{"formula": "B2 Cu2 N3 Y3", "sg": "#139", "xc": "r²SCAN", "11 component of the elastic stiffness tensor in Voigt notation [GPa]": 276, "12 component of the elastic stiffness tensor in Voigt notation [GPa]": 138, "13 component of the elastic stiffness tensor in Voigt notation [GPa]": 86.1, "33 component of the elastic stiffness tensor in Voigt notation [GPa]": 376, "44 component of the elastic stiffness tensor in Voigt notation [GPa]": 109, "66 component of the elastic stiffness tensor in Voigt notation [GPa]": 128}
{"formula": "C14 TiCr2", "sg": "P63/mmc", "xc": "r²SCAN", "11 component of the elastic stiffness tensor in Voigt notation [GPa]": 333, "12 component of the elastic stiffness tensor in Voigt notation [GPa]": 149, "13 component of the elastic stiffness tensor in Voigt notation [GPa]": 158, "33 component of the elastic stiffness tensor in Voigt notation [GPa]": 308, "44 component of the elastic stiffness tensor in Voigt notation [GPa]": 58.1}
{"formula": "Ba4 O12 Sn3 Y1", "sg": "#229", "xc": "r²SCAN", "11 component of the elastic stiffness tensor in Voigt notation [GPa]": 271, "12 component of the elastic stiffness tensor in Voigt notation [GPa]": 79.8, "44 component of the elastic stiffness tensor in Voigt notation [GPa]": 73.7}
{"formula": "Au1 In3 La1", "sg": "#107", "xc": "r²SCAN", "11 component of the elastic stiffness tensor in Voigt notation [GPa]": 102, "12 component of the elastic stiffness tensor in Voigt notation [GPa]": 49.2, "13 component of the elastic stiffness tensor in Voigt notation [GPa]": 59.9, "33 component of the elastic stiffness tensor in Voigt notation [GPa]": 106, "44 component of the elastic stiffness tensor in Voigt notation [GPa]": 33.2, "66 component of the elastic stiffness tensor in Voigt notation [GPa]": 35.0}